Computed values

| Crystal | Symmetry | System | Functional | Remark | Result |
|---|---|---|---|---|---|
| Mo(211) surface carrying 12.4 adsorbed nitrogen atoms per nm², with no termination before adsorption | - | removal of one surface atom as Mo(g), simulation cell with a 0.97 nm² cross-section parallel to the surface | RPBE//r²SCAN+rVV10 | not checked against measurements; a rebuilt layer, which a real surface needn't reach; an upper bound; its electronic state is in doubt; r2SCAN+rVV10's magnetism here may be an artefact | lowest removal energy found among the sites, with any ligands supplied by the surface 6.59 eV |
| Al7BN8 | Cm | Cr on B's site, an ordered alloy | DD-RSH-CAM | this method missed its lab check | most positive thermodynamically stable charge state 1 e |
| amorphous SiO2 with 4.1 F per nm² | - | surface Si atom (bonded to F and 3 O, and to N of the adsorbate; 1.4 Å below the adsorbate-free surface's top heavy atom) beside intact adsorbed NH3, coverage 0.69 per nm² | r²SCAN ΔSCF on r²SCAN+rVV10 geometries | its lab check passed, but had no case like this; one small patch, and a learned potential made the glass; the surface is metastable, as it has a lower form | E_B(Si 2p3/2) (adsorbate-free surface E_vac = 0, calibrated to one experimental line) 109.68 eV; Si 2p3/2 relative binding energy (substrate line set to zero) 0.17 eV; initial-state contribution to the Si 2p3/2 core-level shift relative to the substrate peak 0.12 eV; final-state contribution to the Si 2p3/2 core-level shift relative to the substrate peak 0.05 eV |
| aqueous cleavage of the Ge-O bond of GeH2(GeH3)-OH (a cluster model of germanium) by OH⁻ | - | 3 additional explicit water molecules, 1 M etchant, associative mechanism | ωB97M-V/SMD//B3LYP-D4 | this method missed its lab check | gas-phase electronic contribution to the activation free energy at 25 °C -66.5 kJ/mol; continuum solvation contribution to ΔG‡ at 25 °C 49.1 kJ/mol; zero-point energy contribution to the Gibbs free energy of activation at 25 °C 3.0 kJ/mol; thermal enthalpy term ΔH‡_therm of the Gibbs energy of activation at 25 °C -2.1 kJ/mol; entropic barrier −TΔS‡ at 25 °C 57.6 kJ/mol |
| Ge-terminated Si(001)-(2×1), clean apart from the reaction site, with Ge as the top atomic layer | - | reaction AsH2* → AsH* + H* (decomposition of an adsorbed fragment; the group's H moves to a surface Ge atom that is two bonds from its site, and its As atom bonds to a surface Ge atom that is two bonds from its site) at the two atoms of one dimer (Ge-AsH2 and Ge-H), cell cross-section 2.36 nm² parallel to the surface | rev-vdW-DF2//r²SCAN+rVV10 | not checked against measurements; a bare dimer is flat rather than buckled in some state | ΔE to the best-site product found -0.26 eV |
| baddeleyite-type HfO2 | - | missing oxygen atom neighboring a substitutional tungsten impurity at the hafnium site, O site surrounded by 4 Hf atoms averaging 2.20 Å away, m_tot(q = +2) = 2 μB, m_tot(q = +1) = 1 μB, q = +2 not in its ground-state configuration | DFT (r2SCAN) | such values missed their lab check | Franck–Condon energy E_FC in final charge state +2, from the ground-state geometry of initial charge state +1 0.98 eV; mean number of phonons emitted (Huang–Rhys factor) on relaxing in charge state +2 from the charge +1 geometry 36; effective vibrational quantum ħΩ at charge +2 along the generalized coordinate Q between charge states +2 and +1 22 meV; Franck–Condon energy E_FC in final charge state +1, from the ground-state geometry of initial charge state +2 1.02 eV; mean number of phonons emitted (Huang–Rhys factor) on relaxing in charge state +1 from the charge +2 geometry 34; effective vibrational quantum ħΩ at charge +1 along the generalized coordinate Q between charge states +2 and +1 24 meV |
| clean wurtzite ZnO(10-10) | - | surface Zn atom (bonded to 3 O, and to Si of the adsorbate; 0.3 Å above the adsorbate-free surface's top heavy atom) beside the adsorbed product of the step SiCl3* → SiCl2* + Cl* (earlier: Si2Cl6 dissociates at its bond to SiCl3; SiCl3 = trichlorosilyl), 0.75 nm⁻² coverage | HSE06 ΔSCF on r²SCAN+rVV10 geometries | its lab check passed, but had no case like this; the product may have lower forms | Zn 2p3/2 relative binding energy (substrate line set to zero) 0.45 eV |
| clean monoclinic ZrO2(-111) surface | - | ligand transfer O* + BBr3 → O-BBr2* + Br*, which hands Br to a top Zr atom (originally bonded to 6 O), simulation cell with a 1.33 nm² cross-section parallel to the surface | HSE06-D3(BJ)//r²SCAN+rVV10 | not checked against measurements; the ligand ends on another atom | reaction energy from the separated reactants to the product -3.61 eV |
| Al1 N1 | - | missing nitrogen atom neighboring a substitutional scandium impurity at the aluminum site, charge 0, spin 1/2, about Cs symmetry, nucleus: Sc with 4 N at 2.08 to 2.88 Å, part of the defect and with the most spin | DD-PBE0 on HSE06 geometries | not checked against measurements | C_Q(⁴⁵Sc) 26.8 MHz |
| ZnInGaO4 | R3m | Sb on Zn's site, ordered model, charge +3, no free-carrier scattering, 1e20 defects/cm³ | r²SCAN + T-matrix and Boltzmann transport | this method missed its lab check on dopants that give free carriers; the real, disordered material conducts heat much less well | average defect scattering rate of 1.5 THz phonons from mass contrast alone 0.60 ns⁻¹ |
| amorphous Ga-Zn-O with Ga:Zn = 1:2 | - | Ga atom (bonded to 4 O; 2.90 Å from the defect) at an O vacancy (charge +2; the missing O was bonded to 1 Ga and 2 Zn; nearest metals Zn at 2.3 Å, Zn at 2.6 Å, Ga at 2.9 Å, Zn at 3.1 Å and Zn at 3.1 Å) | DFT (r2SCAN) | such values missed their lab check; a learned potential made the glass | C_Q(⁷¹Ga) 26.9 MHz; EFG asymmetry parameter η 0.34 |
| acac adsorbed on Al/Ru-terminated RuAl(110) | - | acac: acetylacetonate | RPBE//rev-vdW-DF2 | the same calculation in rev-vdW-DF2 missed its lab check | E_form (ref. CH4(g), H2O(g), H2(g)) 5.92 eV |